DFT results

Sc4AgZn2Al (R-3m), neutral Zn vacancy, 32-atom cell
functional: r²SCAN
near-Fermi-level density of states (DOS, window half-width ≈ 0.4 eV): 0.744 states/eV per atom